Calculated properties

Compound & System & Theory & Remark & Energy of the transition state less that on the clean surface, both relative to the gas [eV] \\
\hline
reaction Ru(PhEt)(chd)* → Ru(PhEt)* + chd* on Ru(0001) precovered with 5.0 O per nm² & 1.59 nm² cell, PhEt: ethylbenzene, chd: 1,3-cyclohexadiene & RPBE//rev-vdW-DF2 & the clean surface's value is doubtful; DFT didn't follow the whole path; it binds differently on the clean surface & 2.87 \\
decomposition of surface-bound SiH$_4$ to surface-bound SiH$_3$ and H on Mo(110) with 10.7 coadsorbed F atoms per nm² & in-plane cell area 1.12 nm² & RPBE//rev-vdW-DF2 & the layer has a lower arrangement that the search missed; the layer rearranges into a higher form than its reference, and a lower one may exist; the clean surface's value is doubtful; the top lies below the separated reactants or products & 1.20 \\
reaction CuCl* + Al* → AlCl* + Cu* on Al-terminated θ-CuAl2(001) precovered with 15.7 Al per nm² & in-plane cell area 1.46 nm² & RPBE//rev-vdW-DF2 & the surface itself rearranges; the clean surface's value is doubtful; the barrier may be too low, as DFT didn't follow the whole path; only an estimate, as no saddle converged & -0.06 \\
decomposition of adsorbed Rh(acac)3 to adsorbed Rh(acac)2 and adsorbed acetylacetonate on the rhodium (111) surface precovered with 5.1 oxygen atoms per square nanometer & 1.57 nm² cell, acac: acetylacetonate & r2SCAN+rVV10//rev-vdW-DF2 & the same calculation in rev-vdW-DF2 missed its lab check on clean surfaces' barriers; the energy of spin polarization is rev-vdW-DF2's; DFT didn't follow the whole path; the slab's lower magnetic state isn't used; the clean surface's value is doubtful & 1.22 \\
the reaction IrF* → Ir* + F* on Ir(211) precovered with 11.0 O per nm² & 1.09 nm² cell & optB88-vdW//rev-vdW-DF2 & the same calculation in rev-vdW-DF2 missed its lab check on clean surfaces' barriers; the barrier may be too high, as the path starts above the reactants' lowest state; the layer rearranges into a higher form than its reference, and a lower one may exist; the search may have missed a lower arrangement of the layer & 1.47 \\
reaction Mo(C6H6)* → Mo(cyclo[CCHCHCHCHCH])* + H* on Si-terminated tetragonal MoSi2(112) precovered with 9.7 Si per nm² & in-plane cell area 1.24 nm² & rev-vdW-DF2 & this method missed its lab check on clean surfaces' barriers; the layer has a lower arrangement that the search missed; the barrier may be far too high, as the path may not begin at the reactant's lowest pose; the surface itself rearranges; counts from the reactant's rearranged layer; the top may be too high, as its layer is in a higher form than the reactant's; the barrier may be too low, as DFT didn't follow the whole path; it binds differently on the clean surface & 0.58 \\
elementary step CHCC* → CH* + C2* over the Si termination of CoSi$_2$(111) in the presence of preadsorbed oxygen (8.1 atoms/nm²) & in-plane cell area 1.12 nm² & RPBE//rev-vdW-DF2 & the layer has a lower arrangement that the search missed; the barrier may be too high, as the path starts above the reactants' lowest state; the surface itself rearranges; counts from the reactant's rearranged layer; the top may be too high, as its layer is in a higher form than the reactant's; the search may have missed a lower arrangement of the layer; may include a further rebuilding of the surface & -0.63 \\